Calculated properties

Formula	Case	Theory	Remark	Result
hydroxylated (101) surface of α-cristobalite SiO₂, 4.9 OH nm⁻², all single silanols	reaction O-H* + Co(MeCp)2 → O-Co(MeCp)* + MeCpH (first ligand exchange), lateral cell area of 1.63 nm²	HSE06-D3(BJ)//r2SCAN+rVV10	not checked against measurements	adsorption energy before reaction, E(adsorbed) − E(separated) -0.90 eV; product-complex energy relative to the separated reactants (products adsorbed, not yet desorbed) 0.45 eV
F/NH-terminated a-Si₃N₄ (4.3 F/nm², 4.3 NH/nm²)	etch step (*N)SiF3 + ClF3(g) → *N(ClF2) + SiF4(g) (ClF3 breaking the last Si-N back bond; once the site has reacted with 2 HF), initial d(Si-F) = 1.57, 1.58, 1.58 Å and d(Si-N) = 1.67 Å at the reacting Si, 1.67 Å bond broken, cell area 1.16 nm²	rev-vdW-DF2//r2SCAN+rVV10	not checked against measurements; one patch of a glass that a learned potential made; one site of one small amorphous model; the surface is metastable, as it has a lower form	E_ads = E(surface + reactant) − E(surface) − E(reactant) -0.63 eV
otherwise Cl-covered Si(001)-2×1	reaction GeH3SiH3(g) → GeH3* + SiH3* (dissociative adsorption) at the two atoms of one dimer (bare Si and bare Si), 2.36 nm² cell	HSE06-D3(BJ)//r2SCAN+rVV10 with a ωB97M-V cluster correction	not checked against measurements	E(pre-reaction complex) − E(surface) − E(gas-phase reactant) -0.84 eV; energy change on forming the product from the separated reactants -2.75 eV
clean Ge(001)-(2×1)	reaction SiH2I2(g) → SiH2I* + I* (dissociative adsorption; the two halves go to facing atoms of two dimer rows) at whichever two nearby dimer atoms give the lowest path (bare Ge and bare Ge), lateral cell area of 2.56 nm²	rev-vdW-DF2//r2SCAN+rVV10	not checked against measurements	adsorption energy before reaction, E(adsorbed) − E(separated) -0.67 eV; E_rxn (product vs. separated reactants) -1.74 eV; best-site reaction energy, separated reactants to product (best of the sites found) -2.00 eV
bare A face of GaAs(111) reconstructed with 2×2 periodicity	reaction Al(CH3)3(g) → Al(CH3)2* + CH3* (dissociative adsorption; Al(CH3)2 goes to the As atom and CH3 to the Ga atom) at two bonded surface atoms (bare Ga and bare As), lateral cell area of 1.66 nm²	ωB97M-V//r2SCAN+rVV10	not checked against measurements	adsorption energy before reaction, E(adsorbed) − E(separated) -0.87 eV; E_rxn (product vs. separated reactants) -1.34 eV
hydroxylated m-HfO₂(001), OH_br density = 7.6 nm⁻² (br = bridging)	reaction O-H* + MgCp2 → O-Mg(C5H5)* + CpH (first ligand exchange), lateral cell area of 1.06 nm²	ωB97M-V//r2SCAN+rVV10	not checked against measurements	adsorption energy before reaction, E(adsorbed) − E(separated) -1.26 eV; reaction energy after desorption of the gaseous product, relative to the separated reactants -1.12 eV; reaction energy from separated reactants to separated products, best site found -1.95 eV; product-complex energy relative to the separated reactants (products adsorbed, not yet desorbed) -1.69 eV; desorption energy of the gas-phase product 0.57 eV
hydroxylated Al₂O₃(0001) of the α phase, with 15.3 bridging OH groups per nm²	reaction O-H* + LaCp3 → O-La(C5H5)2* + CpH (first ligand exchange), lateral cell size 1.37 nm²	HSE06-D3(BJ)//r2SCAN+rVV10	not checked against measurements; a ligand has slipped in that state	E(pre-reaction complex) − E(surface) − E(gas-phase reactant) -1.75 eV